{"formula": "ZB gallium monoarsenide", "case": "gallium–tellurium defect pair (Ga(As)–Te(As)), charge 0, spin 1/2, about Cs symmetry, nucleus: Ga with 1 Ga at 2.39 Å, 2 As at 2.44 Å and 1 Te at 2.77 Å, 2.39 Å from the atom with the most spin", "xc": "r2SCAN on HSE06 geometries", "spin-up minus spin-down electron count in the atom's Voronoi cell [electrons]": 0.041}
{"formula": "C", "sg": "Fd-3m", "case": "Mg on C's site next to Sn on C's site, charge +1, spin 1/2, about Cs symmetry, nucleus: Mg with 9 C at 1.83 to 2.07 Å and 1 Sn at 2.26 Å, part of the defect, 3.71 Å from the atom with the most spin", "xc": "DFT-HSE06", "remark": "the isotropic part lacks core polarization", "isotropic HFCC of magnesium-25 [MHz]": 1.77, "axial component b of the ²⁵Mg hyperfine tensor (A∥ = A_iso + 2b) [MHz]": -1.32}
{"formula": "clean monoclinic HfO₂(1̄11) surface", "case": "surface Hf atom (bonded to 6 O, and to N of the adsorbate; 0.9 Å below the adsorbate-free surface's top heavy atom; one of 3 alike) beside the adsorbed product of the step Ta(NMe2)5 → Ta(NMe2)4* + NMe2*, coverage 0.76 per nm²", "xc": "HSE06 ΔSCF on r2SCAN+rVV10 geometries", "remark": "its lab check passed, but had no case like this; its calibration, in a metal, may not carry over; the product may have lower forms; less sure for a transition metal in a compound", "Hf 4f7/2 core-level binding energy (CLBE, from the surface's pre-adsorption vacuum level, aligned to one measured peak) [eV]": 21.53}
{"formula": "gaseous In(tBu)2", "case": "name: bis(tert-butyl)indium", "xc": "G0W0@ωB97X-D3(BJ)//ωB97X-D3(BJ)", "remark": "not checked against measurements", "ionisation energy of occupied level 7, counted from the highest, degenerate levels grouped [eV]": 11.7, "ionisation energy of occupied level 8, counted from the highest, degenerate levels grouped [eV]": 13.0, "ionisation energy of occupied level 9, counted from the highest, degenerate levels grouped [eV]": 13.5, "ionisation energy of occupied level 10, counted from the highest, degenerate levels grouped [eV]": 14.8, "ionisation energy of occupied level 11, counted from the highest, degenerate levels grouped [eV]": 15.1, "ionisation energy of occupied level 12, counted from the highest, degenerate levels grouped [eV]": 15.7}